formula  case  method  remark  result
aqueous cleavage of the In-O bond of In(OH)2(H2O)-OSn(OH)3 (a cluster model of an oxide of In, Ga, Zn or Sn, such as IGZO or ITO) by HF2⁻  3 further explicit waters, etchant at 1 mol/L, a path on which the metal first binds the new group  r2SCAN-D4/SMD//B3LYP-D4  this method missed its lab check; rough, as its top isn't a saddle; the metal has fewer neighbors than in many solids, so may react far more easily than its film; the metal may hold too few waters; ωB97M-V's barriers on metals are below measured ones; forms with a further bridge, which can be much lower, were left out  Gibbs free energy barrier at 25 °C (largest rise from the reactants or any preceding minimum) 30.1 kJ/mol; per-bond log10 TST rate (rate in s⁻¹) for 1 M etchant at T = 25 °C 7.5
aqueous oxidation of the Si-Si bond of SiH2-SiH2 in the ring SiH2(SiH2)3 (a cluster model of amorphous silicon) by peracetic acid  3 further explicit waters, etchant at 1 mol/L, an alternative to the lowest path found, one-step oxidation  ωB97M-V/C-PCM//B3LYP-D4  this method missed its lab check  Gibbs free energy barrier at 25 °C (largest rise from the reactants or any preceding minimum) 106.9 kJ/mol